A neutral F interstitial in Si in I41/amd (under -0.8% of biaxial strain in the (001) plane, 32-atom cell, from the pure elements) was studied in GGA-PBEsol, where its energy of formation equals -1.52 eV.